Simulation summary

| Formula | Symmetry | Case | Theory | Result |
|---|---|---|---|---|
| ZnGeN2 (zinc germanium nitride) | R3m | - | PBEsol | bulk modulus 164 GPa |
| lautite (CuAsS) | Pnma | (001)-oriented surface, 10.7 Å thick | PBEsol | electronic density of states near the Fermi level (within about 0.2 eV) 0.421 states/eV per atom |